{"compound": "oxidation of the Ge–Si bond in the SiGe cluster model Ge(SiH3)(OH)2-SiH3 by HOCl in aqueous solution", "system": "3 further explicit waters, etchant at 1 mol/L, multistep oxidation", "method": "PBE0-D3(BJ)/SMD//B3LYP-D4", "remark": "this method missed its lab check", "G(reactant complex) − G(separated reactants) at 25 °C [kJ/mol]": 9.4, "ΔG(separated reactants → TS1) for Si-O formation with 2 H transfers at 25 °C [kJ/mol]": 54.9, "Gibbs free energy of the first intermediate (bond intact) relative to the separated reactants at 25 °C [kJ/mol]": 36.4, "Gibbs energy of the second intermediate relative to the separated reactants (with the bond whole, 25 °C) [kJ/mol]": 30.3, "Gibbs energy of the third transition state relative to the separated reactants (Ge-O forms, Ge-Si breaks and O-Cl breaks, 25 °C) [kJ/mol]": 57.0, "relative free energy of the product complex (PC) at 25 °C, with the sum of the isolated reactants set to zero [kJ/mol]": -369.0}
{"compound": "the aqueous cleavage of the Si-N bond of Si(OH)3-NH2 (a cluster model of silicon nitride) by water (helped by NH3)", "system": "3 further explicit waters, etchant at 1 mol/L, associative path", "method": "DLPNO-CCSD(T)/CBS//B3LYP-D4 plus ωB97M-V/SMD solvation", "remark": "this method missed its lab check", "G(reactant complex) − G(separated reactants) at 25 °C [kJ/mol]": 33.5, "ΔG at 25 °C from the separated reactants to the first transition state (Si–O bond formation with hydrogen transfer) [kJ/mol]": 49.8, "Gibbs free energy of the first intermediate (adduct) relative to the separated reactants at 25 °C [kJ/mol]": 23.6, "ΔG(separated reactants → adduct Int2) at 25 °C [kJ/mol]": 0.2, "Gibbs energy ΔG of the Si–N bond-breaking transition state TS3 at 25 °C referenced to infinitely separated reactants [kJ/mol]": 13.0, "relative free energy of the product complex (PC) at 25 °C, with the sum of the isolated reactants set to zero [kJ/mol]": -33.4}
{"compound": "aqueous cleavage of the B-N bond of B(OH)2-NHBH2 (a cluster model of boron nitride) by HF", "system": "3 further explicit waters, etchant at 1 mol/L, associative path", "method": "ωB97M-V/C-PCM//B3LYP-D4", "remark": "this method missed its lab check", "G(reactant complex) − G(separated reactants) at 25 °C [kJ/mol]": 21.6, "ΔG at 25 °C from the separated reactants to the first transition state (B–F bond formation with hydrogen transfer) [kJ/mol]": 65.6, "Gibbs free energy of the first intermediate (adduct) relative to the separated reactants at 25 °C [kJ/mol]": 43.8, "Gibbs free energy change from the isolated reactants to the second transition state (hydrogen transfer) at 25 °C [kJ/mol]": 71.8, "ΔG(separated reactants → adduct Int2) at 25 °C [kJ/mol]": 43.1, "relative free energy of the product complex (PC) at 25 °C, with the sum of the isolated reactants set to zero [kJ/mol]": -16.7}
{"compound": "the aqueous cleavage of the Si-O bond of SiF3-OSi(OH)3 (a cluster model of SiO2) by OH⁻", "system": "3 further explicit waters, etchant at 1 mol/L, associative path", "method": "ωB97M-V/C-PCM//B3LYP-D4", "remark": "this method missed its lab check", "G(reactant complex) − G(separated reactants) at 25 °C [kJ/mol]": -25.5, "Gibbs free energy of the first intermediate (adduct) relative to the separated reactants at 25 °C [kJ/mol]": -94.0, "ΔG_TS2 relative to the free reactants (Si-O bond forming, T = 25 °C) [kJ/mol]": -59.6, "ΔG(separated reactants → adduct Int2) at 25 °C [kJ/mol]": -65.0, "Gibbs free energy at 25 °C of the 3rd activated complex (Si-O bond scission plus 3 hydrogen transfers) minus that of the isolated reactants [kJ/mol]": -17.0, "relative free energy of the product complex (PC) at 25 °C, with the sum of the isolated reactants set to zero [kJ/mol]": -85.0}
{"compound": "aqueous cleavage of the Si-Si bond of SiH(OSiH3)2-SiH3 (a cluster model of silicon's native oxide) by F⁻", "system": "3 further explicit waters, etchant at 1 mol/L, associative path", "method": "r²SCAN-D4/SMD//B3LYP-D4", "remark": "this method missed its lab check", "G(reactant complex) − G(separated reactants) at 25 °C [kJ/mol]": 29.8, "ΔG‡(TS1) vs. separated reactants (Si–F formation, 25 °C) [kJ/mol]": 38.2, "Gibbs free energy of the first intermediate (adduct) relative to the separated reactants at 25 °C [kJ/mol]": 22.3, "ΔG of the second intermediate vs. separated reactants (bond broken, new group bound to the center, 25 °C) [kJ/mol]": 41.3, "free-energy change at 25 °C on going from the isolated reactants to the third transition state (formation of the Si-O bond) [kJ/mol]": 50.3, "relative Gibbs energy of IM3 at 25 °C (bond broken, new group bound to the center, separated reactants = 0) [kJ/mol]": 47.2}
{"compound": "the aqueous cleavage of the Si-F bond of Si(SiH3)3-F (a cluster model of silicon after a halogen's etch) by OH⁻", "system": "2 further explicit waters, etchant at 1 mol/L, associative path", "method": "ωB97M-V/C-PCM//B3LYP-D4", "remark": "this method missed its lab check", "G(reactant complex) − G(separated reactants) at 25 °C [kJ/mol]": 39.7, "Gibbs free energy change for forming the intermediate adduct from the separated reactants at 25 °C [kJ/mol]": -37.6, "free energy of the second transition state (Si–F bond breaking) relative to the isolated reactants at 25 °C [kJ/mol]": -25.9, "relative free energy of the product complex (PC) at 25 °C, with the sum of the isolated reactants set to zero [kJ/mol]": -49.9}
{"compound": "aqueous cleavage of the Si-F bond of Si(OH)3-F by HO2⁻ (keeping its O-O bond)", "system": "3 further explicit waters, etchant at 1 mol/L, associative path", "method": "r²SCAN-D4/SMD//B3LYP-D4", "remark": "this method missed its lab check", "G(reactant complex) − G(separated reactants) at 25 °C [kJ/mol]": -27.0, "ΔG‡(TS1) vs. separated reactants (Si–O formation, 25 °C) [kJ/mol]": 3.6, "Gibbs free energy change for forming the intermediate adduct from the separated reactants at 25 °C [kJ/mol]": -22.4, "free energy of the second transition state (Si–F bond breaking) relative to the isolated reactants at 25 °C [kJ/mol]": 6.3, "relative free energy of the product complex (PC) at 25 °C, with the sum of the isolated reactants set to zero [kJ/mol]": -23.6}
{"compound": "acid hydrolysis of the Si–O bond in the low-k organosilicate cluster model Si(CH3)2(OH)-OSiH3 by aqueous H3O⁺", "system": "3 further explicit waters, etchant at 1 mol/L, associative path", "method": "ωB97M-V/SMD//B3LYP-D4", "remark": "this method missed its lab check; probably too high, as the hydronium must stay beside the bond", "G(reactant complex) − G(separated reactants) at 25 °C [kJ/mol]": 31.6, "ΔG at 25 °C from the separated reactants to the first transition state (Si–O bond formation with hydrogen transfer) [kJ/mol]": 100.3, "Gibbs free energy change for forming the intermediate adduct from the separated reactants at 25 °C [kJ/mol]": 91.3, "free-energy change from the separated reactants to the second transition state (Si–O bond scission accompanied by hydrogen transfer) at 25 °C [kJ/mol]": 98.7, "relative free energy of the product complex (PC) at 25 °C, with the sum of the isolated reactants set to zero [kJ/mol]": 49.4}